Simulation summary

r2SCAN+rVV10 gives the etch step (*Ge)(*GeH)2GeH + H2O(g) + H2O(g) → (*Ge)(*GeH)GeH(OH) + *GeH2 + H2O(g) (H2O breaking the Ge-Ge chain bond, with a second H2O as the proton's relay) on Ge(110):H (1 H per top Ge) (lateral cell size: 1.36 nm²) a length of the new germanium–oxygen bond in the reaction product of 1.80 Å and a length of the new germanium–hydrogen bond in the reaction product of 1.53 Å.